Q: What does HSE06 give for N on O's site next to a vacancy of Ga in β-Ga2O3 in C2/m (charge -1, spin 1/2, on the Ga site with 4 O at a mean 1.84 Å and the O site with 3 Ga at a mean 1.87 Å, about C1 symmetry, nucleus: Ga with 6 O at 1.93 to 2.05 Å, 2.9 Å from the atom with the most spin) (remark: this charge is never the stable one; the isotropic part lacks core polarization)?
A: The gallium-69 hyperfine parameter along the principal axis of weakest coupling is 13.5 MHz, the ⁶⁹Ga principal hyperfine coupling constant (second largest in magnitude) is 13.6 MHz and the ⁶⁹Ga principal hyperfine coupling constant (largest in magnitude) is 20.6 MHz.

Q: What does HSE06 give for the Li<sub>Zn</sub> defect in InGaZnO<sub>4</sub> (indium gallium zinc oxide) in P2/m (Ga and Zn ordered in rows, charge +1, spin 1, about C1 symmetry, nucleus: Ga with 4 O at 1.84 to 1.87 Å, 2.66 Å from the atom with the most spin) (remark: the isotropic part lacks core polarization)?
A: The gallium-69 hyperfine parameter along the principal axis of weakest coupling is -17.2 MHz, the ⁶⁹Ga principal hyperfine coupling constant (second largest in magnitude) is -17.6 MHz and the ⁶⁹Ga principal hyperfine coupling constant (largest in magnitude) is -18.2 MHz.

Task: estimate the HSE06 result for the F<sub>As</sub> defect in zincblende GaAs in F-43m (charge +1, spin 1/2, about Cs symmetry, nucleus: Ga with 4 As at 2.45 to 2.46 Å, 4.04 Å from the atom with the most spin, mean of 2 alike) (remark: this charge is never the stable one; the isotropic part lacks core polarization).
Answer: gallium-69 hyperfine parameter along the principal axis of weakest coupling 90.5 MHz, ⁶⁹Ga principal hyperfine coupling constant (second largest in magnitude) 92.3 MHz and ⁶⁹Ga principal hyperfine coupling constant (largest in magnitude) 108 MHz

Task: estimate the HSE06 result for a vacancy of Ga next to a vacancy of P in zinc-blende GaP in F-43m (charge -3, spin 1/2, about Cs symmetry, nucleus: Ga with 3 P at 2.42 to 2.53 Å and 1 Ga at 2.82 Å, 3.46 Å from the atom with the most spin, mean of 2 alike) (remark: the isotropic part lacks core polarization).
Answer: gallium-69 hyperfine parameter along the principal axis of weakest coupling 243 MHz, ⁶⁹Ga principal hyperfine coupling constant (second largest in magnitude) 253 MHz and ⁶⁹Ga principal hyperfine coupling constant (largest in magnitude) 280 MHz

Task: estimate the HSE06 result for interstitial Fe in wurtzite GaN in P63mc (charge +3, spin 5/2, about C3v symmetry, nucleus: Ga with 4 N at 1.93 to 2.02 Å, 4.21 Å from the atom with the most spin, mean of 3 alike) (remark: the isotropic part lacks core polarization).
Answer: gallium-69 hyperfine parameter along the principal axis of weakest coupling -0.04 MHz, ⁶⁹Ga principal hyperfine coupling constant (second largest in magnitude) 0.12 MHz and ⁶⁹Ga principal hyperfine coupling constant (largest in magnitude) 2.25 MHz